Crystal, System, Theory, Remark, Result
the gas-phase oxidative addition Ir(acac)(cod) + Si2H6 → Ir(SiH3)2(acac)(cod), "acac: acetylacetonate, cod: 1,5-cyclooctadiene", transition-state theory with Eckart tunneling on r2SCAN-D4//ωB97X-D3(BJ), the same calculation in ωB97M-V missed its lab check on rates; may be far slower at low pressure, log10 of the bimolecular rate constant in cm³/(molecule·s) at 100 °C (high-pressure limit) -21.3; log10 of the bimolecular rate constant in cm³/(molecule·s) at 200 °C (high-pressure limit) -20.0; log10 of the bimolecular rate constant in cm³/(molecule·s) at 300 °C (high-pressure limit) -19.2; log10 of the bimolecular rate constant in cm³/(molecule·s) at 400 °C (high-pressure limit) -18.6
gas-phase dissociative ionization e⁻ + SiCpMe → SiMe⁺ + Cp + 2 e⁻, -, CCSD(T)//ωB97X-D3(BJ), not checked against measurements, 0 K thermochemical threshold energy 10.03 eV
monoclinic gallium(III) oxide, "In-on-Ga substitution, ground-state structure at each charge state q", HSE06, not checked against measurements, "relaxation volume in charge state 0 8.5 Å^3; dE_f/dε for biaxial strain in the (001) plane, tension positive, q = 0 -148 meV/%; strain coefficient of the formation energy for uniaxial stress along [100], tension positive, charge state q = 0 -32 meV/%"
sinoite (disilicon dinitride oxide), "C-on-N substitution, charge 0, spin 1/2, about C1 symmetry, nucleus: Si with 1 O at 1.63 Å, 2 N at 1.72 to 1.73 Å and 1 C at 1.80 Å, 1.8 Å from the atom with the most spin, mean of 2 alike", PBEsol on HSE06 geometries, -, N↑ − N↓ in the atom's Voronoi cell 0.017 electrons
"NbSi₂-on-NbSi₂(10-12) thermal ALD (Si-terminated starting surface, Nb(CH₃O)₅ pulse then Si₃H₈ pulse)", "doses: 10 Pa for 2 s then 100 Pa for 10 s, with 5 s purges", a mean-field microkinetic model on optB88-vdW//rev-vdW-DF2 (worse than guessing on published processes), "this model missed its lab check; growth from the precursor alone may be false; the model has no sink for the precursor's carbon, so any that stays limits growth; saturation is unsure, as dense layers rebuild the surface; no growth of NbSi2, with solid C favoured; that may be false, as this functional puts deposition too far uphill", net Nb deposition per ALD cycle at 200 °C 0.00 atoms/nm²; net Si deposition per ALD cycle at 200 °C 0.00 atoms/nm²; net Nb deposition per ALD cycle at 300 °C 0.00 atoms/nm²; net Si deposition per ALD cycle at 300 °C 0.00 atoms/nm²
F-43m GaAs host with germanium incorporated at 3.7% of the arsenic lattice positions (8.1×10²⁰ cm⁻³), "neutral dopants in a periodic supercell, undoped r2SCAN lattice parameters, without SOC", LAK on r2SCAN geometries, not checked against measurements, "M_rms·V_cell for dopant scattering of holes (q = 0.64 Å⁻¹, states 0.34 eV from E_v) 56 eV Å³"
reaction Ru(C6H6)(chd)* → Ru(cyclo[CCHCHCHCHCH])(chd)* + H* on Ru(0001) precovered with 3.8 CO per nm², "1.59 nm² cell, chd: 1,3-cyclohexadiene", rev-vdW-DF2, this method missed its lab check on clean surfaces' barriers; any barrier to entering the layer is left out, E_TS relative to the gas-phase reactant -1.10 eV
dissociation of adsorbed MoN(CO) into adsorbed Mo(CO) and N on Mo(110), -, RPBE//rev-vdW-DF2, -, "forward barrier E_a,fwd, referenced to the adsorbed reactant 0.70 eV"